GGA-PBE gives C15 Cu2Mg an average DOS within approximately ±0.2 eV of the Fermi level of 0.416 states/eV per atom.
GGA-PBEsol gives rocksalt lanthanum monosulphide (-2.4% biaxial strain in the (001) plane, other dimensions held) an average DOS within approximately ±0.2 eV of the Fermi level of 0.523 states/eV per atom, a mean carrier speed at the Fermi energy of 7.377 10⁵ m/s, a free-carrier plasma energy averaged over all directions of 6.078 eV, a Drude plasma frequency for light polarized in the basal plane of 6.159 eV, a c-axis unscreened plasma energy of 5.911 eV and a directionally averaged resistivity–mean free path product of 10.75 10⁻¹⁶ Ω m².
revPBE predicts that MoSi2-type PdTi2 (+1.5% biaxial strain in the (001) plane) has an average DOS within approximately ±0.2 eV of the Fermi level of 0.672 states/eV per atom, a mean carrier speed at the Fermi energy of 3.956 10⁵ m/s, an energy relative to the unstrained structure of 3.705 meV per atom and a mean in-plane stress σ∥ (positive = tensile) of 2.510 GPa.
SCAN predicts that nickel bismuthide (NiBi) (P63/mmc) (on the lattice of NiSb) has an average DOS within approximately ±0.2 eV of the Fermi level of 0.472 states/eV per atom, a mean carrier speed at the Fermi energy of 7.362 10⁵ m/s and a largest atomic spin magnetic moment of 0.000 Bohr magnetons.
LDA gives LiRhIn2 (Fm-3m) an average DOS within approximately ±0.2 eV of the Fermi level of 0.355 states/eV per atom and a mean carrier speed at the Fermi energy of 9.247 10⁵ m/s.
GGA-PBE predicts that molybdenum dihydride (MoH2) (I4/mmm) (on the lattice of TiH2) has an average DOS within approximately ±0.2 eV of the Fermi level of 0.418 states/eV per atom and a mean carrier speed at the Fermi energy of 5.454 10⁵ m/s.
r²SCAN predicts that Al2GaPN4 (I-42m) has an average DOS within approximately ±0.2 eV of the Fermi level of 0.121 states/eV per atom.
LDA gives In2GaP3 (P-3m1) an average DOS within approximately ±0.2 eV of the Fermi level of 0.490 states/eV per atom.
r²SCAN gives rock-salt TiN (Fm-3m) an average DOS within approximately ±0.2 eV of the Fermi level of 0.406 states/eV per atom, a mean carrier speed at the Fermi energy of 7.320 10⁵ m/s, a free-carrier plasma energy averaged over all directions of 7.859 eV and a directionally averaged resistivity–mean free path product of 6.016 10⁻¹⁶ Ω m². Measurements on TiN (Fm-3m) find a plasma energy of 7 eV.
PBEsol+D3 predicts that B1 indium(III) phosphide has an average DOS within approximately ±0.2 eV of the Fermi level of 0.507 states/eV per atom and a mean carrier speed at the Fermi energy of 7.666 10⁵ m/s.
GGA-PBEsol gives C54 titanium disilicide (Fddd) an average DOS within approximately ±0.2 eV of the Fermi level of 0.363 states/eV per atom, a free-carrier plasma energy averaged over all directions of 5.167 eV and a directionally averaged resistivity–mean free path product of 12.07 10⁻¹⁶ Ω m². In experiments on it, the plasma energy is 4.2 eV (optical).
GGA-PBEsol gives BaLi5 (P6/mmm) an average DOS within approximately ±0.2 eV of the Fermi level of 0.837 states/eV per atom, an isotropic shear modulus μ (Hill approximation) of 4.63 GPa, a VRH-averaged elastic modulus E of 12.35 GPa, a C11 of 18.81 GPa, a C12 of 8.82 GPa and a C13 of 9.70 GPa.
WC predicts that B2 RuAl (Pm-3m) has an average DOS within approximately ±0.2 eV of the Fermi level of 0.778 states/eV per atom, a mean carrier speed at the Fermi energy of 5.664 10⁵ m/s, a free-carrier plasma energy averaged over all directions of 7.875 eV and a directionally averaged resistivity–mean free path product of 5.543 10⁻¹⁶ Ω m².
r²SCAN predicts that β-brass (ZnCu) (+2% biaxial strain in the (111) plane, other dimensions held) has an average DOS within approximately ±0.2 eV of the Fermi level of 0.241 states/eV per atom, a mean carrier speed at the Fermi energy of 13.79 10⁵ m/s, a free-carrier plasma energy averaged over all directions of 9.785 eV, a Drude plasma frequency for light polarized in the basal plane of 9.772 eV, a c-axis unscreened plasma energy of 9.810 eV and a directionally averaged resistivity–mean free path product of 7.226 10⁻¹⁶ Ω m².
LDA gives Al2RhLi (Fm-3m) (on the lattice of LiRhGa2) an average DOS within approximately ±0.2 eV of the Fermi level of 0.362 states/eV per atom and a mean carrier speed at the Fermi energy of 8.154 10⁵ m/s.
LDA predicts that PtRhIr2 (I4/mmm) has an average DOS within approximately ±0.2 eV of the Fermi level of 1.260 states/eV per atom and a mean carrier speed at the Fermi energy of 4.513 10⁵ m/s.
r²SCAN gives L12 ScAl3 (Pm-3m) (at 5 GPa) an average DOS within approximately ±0.2 eV of the Fermi level of 0.273 states/eV per atom, a mean carrier speed at the Fermi energy of 8.475 10⁵ m/s, a free-carrier plasma energy averaged over all directions of 6.036 eV and a directionally averaged resistivity–mean free path product of 12.87 10⁻¹⁶ Ω m².
GGA-PBEsol predicts that MoPt2-type Pt2V has an average DOS within approximately ±0.2 eV of the Fermi level of 0.676 states/eV per atom, a mean carrier speed at the Fermi energy of 4.691 10⁵ m/s, an isotropic shear modulus μ (Hill approximation) of 134.4 GPa, a VRH-averaged elastic modulus E of 347.8 GPa, an isotropic Poisson ratio (VRH) of 0.294 and a polycrystalline longitudinal sound velocity of 5.164 km/s.
GGA-PBEsol gives ZrC2 (P6/mmm) (on the lattice of ZrB2) an average DOS within approximately ±0.2 eV of the Fermi level of 0.311 states/eV per atom, a mean carrier speed at the Fermi energy of 8.186 10⁵ m/s, a free-carrier plasma energy averaged over all directions of 7.998 eV, a Drude plasma frequency for light polarized in the basal plane of 8.450 eV, a c-axis unscreened plasma energy of 7.007 eV and a directionally averaged resistivity–mean free path product of 7.101 10⁻¹⁶ Ω m².
LDA gives gamma-TiAl (P4/mmm) an average DOS within approximately ±0.2 eV of the Fermi level of 0.910 states/eV per atom, a mean carrier speed at the Fermi energy of 3.671 10⁵ m/s, a free-carrier plasma energy averaged over all directions of 5.007 eV, a Drude plasma frequency for light polarized in the basal plane of 5.179 eV, a c-axis unscreened plasma energy of 4.642 eV and a directionally averaged resistivity–mean free path product of 8.401 10⁻¹⁶ Ω m².
r²SCAN gives tetragonal CsO2 (I4/mmm) an average DOS within approximately ±0.2 eV of the Fermi level of 2.176 states/eV per atom, a mean carrier speed at the Fermi energy of 0.905 10⁵ m/s, a free-carrier plasma energy averaged over all directions of 1.761 eV, a Drude plasma frequency for light polarized in the basal plane of 1.343 eV, a c-axis unscreened plasma energy of 2.385 eV and a directionally averaged resistivity–mean free path product of 14.63 10⁻¹⁶ Ω m².
GGA-PBEsol predicts that Ru3Ag (P4/mmm) has an average DOS within approximately ±0.2 eV of the Fermi level of 1.283 states/eV per atom, an isotropic shear modulus μ (Hill approximation) of 116.4 GPa, a VRH-averaged elastic modulus E of 302.1 GPa, a C11 of 454.8 GPa, a C12 of 130.6 GPa and a C13 of 191.0 GPa.
GGA-PBEsol predicts that PdSe (P63/mmc) has an average DOS within approximately ±0.2 eV of the Fermi level of 0.480 states/eV per atom, a mean carrier speed at the Fermi energy of 5.262 10⁵ m/s, a free-carrier plasma energy averaged over all directions of 5.064 eV, a Drude plasma frequency for light polarized in the basal plane of 4.436 eV, a c-axis unscreened plasma energy of 6.129 eV and a directionally averaged resistivity–mean free path product of 12.28 10⁻¹⁶ Ω m².
LDA predicts that ZrCo2Si2 (I4/mmm) (at 5 GPa) has an average DOS within approximately ±0.2 eV of the Fermi level of 0.484 states/eV per atom.